Formula; Space group; Theory; Result
UIr2; P63/mmc; r²SCAN; "highest magnetic moment on any atom 2.00 Bohr magnetons; spontaneous magnetization 0.00 T; unsigned degree of spin polarisation at EF 0.00 %; FM stabilisation energy against the most favourable competing order -17 meV per magnetic atom"
monoclinic InFeZnO₄; P2/m; r2SCAN+U; volume 12 A^3/atom